Calculated properties

r²SCAN+rVV10 run on Zn(0001) [P6₃/mmc] on a Cu₂ZnSiTe₄(110) [I4̄2m] substrate (remark: this method failed a lab check: work of separation) finished: interface separation energy = 0.61 J m⁻²